Task: estimate the ωB97X-D3(BJ) result for the product complex of the gas-phase ligand exchange HfF4 + Ga(CH3)3 → Hf(CH3)F3 + Ga(CH3)2F (singlet).
Answer: scissile Hf–F bond distance 2.11 angstrom, Mayer bond order for the hafnium–fluorine bond that undergoes cleavage in the reaction 0.50, scissile Ga–C bond distance 4.26 angstrom, Mayer bond order for the gallium–carbon bond that undergoes cleavage in the reaction 0.00, r(Hf–C) for the bond made in the reaction 2.20 angstrom and bond order (Mayer) of the Hf–C bond formed on going from reactants to products 1.07

Task: estimate the ωB97X-D3(BJ) result for the gas-phase ligand-exchange reaction HfHF<sub>3</sub> + BH<sub>3</sub> → HfH<sub>2</sub>F<sub>2</sub> + BH<sub>2</sub>F.
Answer: internuclear separation of the reacting Hf–F bond in the first reactant 1.90 angstrom, Mayer bond order of the reacting Hf-F bond in the first reactant 0.99, Hirshfeld charge q_Hf in reactant 1 0.96 e, length of the reacting B–H bond in the second reactant 1.20 angstrom, Mayer bond order of the reacting B-H bond in the second reactant 0.98 and net atomic charge of B in the second reactant from Hirshfeld analysis 0.18 e